Simulation summary

formula & space group & functional & result \\
\hline
Al$_7$Mo & Pm$\bar{3}$ & PET-MAD-S 1.6 (machine-learned potential) & Hill shear modulus 63.27 GPa; E$_{Hill}$ 160.1 GPa; elastic stiffness c11 255.5 GPa; elastic stiffness c12 43.01 GPa; elastic stiffness c44 44.10 GPa; polycrystalline Poisson's ratio ν (Hill average) 0.266 \\
Bi$_2$FeInO$_6$ & R3 & MACE-MPA-0 (machine-learned potential) & Hill shear modulus 37.44 GPa; E$_{Hill}$ 99.23 GPa; elastic stiffness c11 178.8 GPa; elastic stiffness c12 107.1 GPa; elastic stiffness c13 47.52 GPa; elastic stiffness c33 125.5 GPa \\
Si$_7$Sn & Pmm2 & DFT (PBEsol) & Hill shear modulus 53.63 GPa; E$_{Hill}$ 132.8 GPa; polycrystalline Poisson's ratio ν (Hill average) 0.238; Vickers hardness predicted by an empirical model 8.099 GPa; longitudinal wave speed c$_L$ in a polycrystal 7.163 km s⁻¹ \\
SnGe & F-43m & DFT (r2SCAN) & Hill shear modulus 35.84 GPa; E$_{Hill}$ 88.23 GPa; elastic stiffness c11 88.78 GPa; elastic stiffness c12 37.58 GPa; elastic stiffness c44 44.90 GPa \\
Ga$_4$InN$_6$Y & Cm & PET-OMAD-S (machine-learned potential) & Hill shear modulus 63.28 GPa; E$_{Hill}$ 166.7 GPa; polycrystalline Poisson's ratio ν (Hill average) 0.317; longitudinal wave speed c$_L$ in a polycrystal 6.254 km s⁻¹; polycrystalline transverse sound velocity 3.237 km s⁻¹; Debye temperature Θ$_D$ from the average sound velocity 459.0 K \\
rock-salt strontium monotelluride & - & PET-MAD-S 1.6+D3(BJ) (machine-learned potential) & Hill shear modulus 23.05 GPa; E$_{Hill}$ 57.14 GPa; elastic stiffness c11 87.72 GPa; elastic stiffness c12 10.99 GPa; elastic stiffness c44 16.17 GPa; polycrystalline Poisson's ratio ν (Hill average) 0.240 \\
CaO$_6$PbSn$_2$ & P4/mmm & DFT (r2SCAN) & Hill shear modulus 93.28 GPa; E$_{Hill}$ 236.8 GPa; elastic stiffness c11 320.6 GPa; elastic stiffness c12 97.60 GPa; elastic stiffness c13 96.03 GPa \\
GeO$_4$Si & Cmmm & rigid-ion Morse (force field) & Hill shear modulus 150.4 GPa; E$_{Hill}$ 385.6 GPa; polycrystalline Poisson's ratio ν (Hill average) 0.282; longitudinal wave speed c$_L$ in a polycrystal 9.816 km s⁻¹; polycrystalline transverse sound velocity 5.409 km s⁻¹; Debye temperature Θ$_D$ from the average sound velocity 867.1 K \\
As$_2$Nb$_3$P$_2$Ta & Pmm2 & PET-OMat-S (machine-learned potential) & Hill shear modulus 96.62 GPa; E$_{Hill}$ 244.8 GPa; polycrystalline Poisson's ratio ν (Hill average) 0.267; longitudinal wave speed c$_L$ in a polycrystal 6.076 km s⁻¹; polycrystalline transverse sound velocity 3.427 km s⁻¹; Debye temperature Θ$_D$ from the average sound velocity 441.9 K \\
Hf$_2$O$_6$Th & C2/m & MACE-MPA-0 (machine-learned potential) & Hill shear modulus 60.46 GPa; E$_{Hill}$ 157.6 GPa; polycrystalline Poisson's ratio ν (Hill average) 0.304; longitudinal wave speed c$_L$ in a polycrystal 5.032 km s⁻¹; polycrystalline transverse sound velocity 2.672 km s⁻¹; Debye temperature Θ$_D$ from the average sound velocity 361.1 K \\
Bi$_2$ClLuO$_4$ & P4/mmm & MACE-MPA-0 (machine-learned potential) & Hill shear modulus 30.93 GPa; E$_{Hill}$ 80.67 GPa; elastic stiffness c11 155.4 GPa; elastic stiffness c12 85.81 GPa; elastic stiffness c13 31.39 GPa; elastic stiffness c33 76.06 GPa \\
Ta3NbS7Se & P3m1 & PBE+D3(BJ) & Hill shear modulus 37.51 GPa; E$_{Hill}$ 91.59 GPa; elastic stiffness c11 195.4 GPa; elastic stiffness c12 63.71 GPa; elastic stiffness c13 12.18 GPa; elastic stiffness c33 50.00 GPa \\